Computed values

Within GGA-PBEsol, ordered Cs$_{0.5}$Rb$_{0.5}$Ag$_{3}$Te$_{1.5}$S$_{0.5}$ (Cm) is found to have a ΔH$_{f}$ of -0.3 eV/atom.